DFT results

We ran r2SCAN+rVV10 shifted to the HSE06 gap on FrH2Rb [No. 123] and found that its refractive index at 589 nm (across c) is 1.78 and its refractive index at 589 nm (along c) is 1.77.
When NiTi12Zn3 [No. 123] is calculated with r²SCAN, the mean Bader basin volume (Ti) is 13.9 Å³, the mean Bader basin volume (Ni) is 21.5 Å³ and the mean Bader basin volume (Zn) is 21.6 Å³.